First-principles data

HSE06 gives NaIn2TiBr6 (P-1) a maximum magnitude of the atomic-sphere moment μ(Ti) of 0.86 μB.

r2SCAN+rVV10 gives ordered Mg0.5Zn0.5Br2 (C2/m, monoclinic) a number of electrons in occupied 3d states per Zn atom of 10, an occupied Zn 3d band centre relative to the VBM of -5.40 eV, a number of electrons in occupied 4p states per Br atom of 5.6 and an occupied Br 4p band centre relative to the VBM of -1.55 eV.

r2SCAN predicts that Ba2RhAuZn6 (Fm-3m, cubic) has a density ρ of 6.79 g/cm3.

r2SCAN gives SmNiGa (Pnma) a magnitude of the Ga quadrupole coupling constant of 15.4 MHz and a highest nuclear quadrupole resonance frequency of gallium of 7.70 MHz.

r2SCAN gives SrMg2Pt3 (P6/mmm) a cell volume per atom of 19 Å3/atom.

r2SCAN shifted to the HSE06 gap gives Na4In3AsS8 (R-3m, rhombohedral) a calculated absorption onset relative to the band gap of 0.59 eV, a lowest photon energy with direct absorption coefficient α_dir ≥ 10 μm⁻¹ of 2.95 eV, a direct absorption coefficient at 589 nm of 0.00 per μm and an ideal PCE at 0.5 μm absorber thickness (direct transitions only) of 5.7 %.

r2SCAN predicts that VCo3Zn2 (Cmmm, orthorhombic) has a main component V_zz of the EFG tensor at V of 1.46 ×10²¹ V/m², a η_Q(V) of 0.14, a magnitude of the V quadrupole coupling constant of 1.83 MHz and a highest nuclear quadrupole resonance frequency of vanadium of 0.392 MHz.

r2SCAN gives Cu2AlGeS4 (I-42m, tetragonal) a ħω_p of 2.35 eV, a Fermi-surface rms average of v_F of 3.57 ×10⁵ m/s, a λ × ρ_0 of 33.1 ×10⁻¹⁶ Ω m², a smallest intraband plasma frequency of 0.91 eV, a maximum plasma frequency of 2.80 eV and a ρλ along the most favorable axis of 23.9 ×10⁻¹⁶ Ω m².

r2SCAN gives TiCoRuGe (F-43m, cubic) an interband contribution to ε_2 at 0.5 eV of 31, an interband contribution to ε_2 at 0.75 eV of 17, an interband contribution to ε_2 at 1 eV of 5.8, an interband contribution to ε_2 at 1.25 eV of 11, an interband contribution to ε_2 at 1.5 eV of 18 and an interband contribution to ε_2 at 2 eV of 11.

r2SCAN gives the 119Sn Mössbauer spectrum of Y3SnCN (P-3m1, trigonal) a Sn isomer shift relative to CaSnO3 or SnO2 of 2.28 mm/s, a Sn quadrupole splitting of 3.35 mm/s, a main component V_zz of the EFG tensor at Sn of -40.4 ×10²¹ V/m² and a η_Q(Sn) of 0.00.

r2SCAN gives Ta5Al (Cmmm) a shear modulus G of 62.9 GPa, an E of 170 GPa, a Poisson's ratio (μ) of 0.35, a density ρ of 14.6 g/cm3, a K of 189 GPa and an A_U of 0.91.

r2SCAN+rVV10 predicts that Ra3P2S8 (P-3m1, trigonal) has an electron DOS mass m_de of 0.49 m0, a N_C (300 K) of 8.6e+18 cm⁻³, an energy of the next conduction band above the lowest one of 0.51 eV, a hole effective mass m_h* of 1.1 m0, a hole density-of-states effective mass of 2.0 m0 and a valence-band effective DOS at 300 K of 7.1e+19 cm⁻³.

r2SCAN+rVV10 predicts that TlAgAcBr5 (C2/c) has a number of electrons in occupied 5f states per Ac atom of 0.4, an occupied Ac 5f band centre relative to the VBM of -1.56 eV, a number of electrons in occupied 4p states per Br atom of 5.4 and an occupied Br 4p band centre relative to the VBM of -1.77 eV.

r2SCAN predicts that the 121Sb Mössbauer spectrum of AgPdSbS3 (P212121) has an isomeric shift of Sb referred to InSb of -4.63 mm/s, a Mössbauer quadrupole coupling of antimony of 12.29 mm/s, a main component V_zz of the EFG tensor at Sb of -28.0 ×10²¹ V/m² and a η_Q(Sb) of 0.45.

r2SCAN+rVV10 predicts that K3ErY2Se6 (C2/m, monoclinic) (remark: 4f levels left out) has a hull distance of 0.0 meV per atom and a density ρ of 4.57 g/cm3.

r2SCAN predicts that YbCo6Ge6 (P6/mmm, hexagonal) has a real permittivity ε′ at 633 nm of 4.1 and an Im(ε) at 633 nm of 17.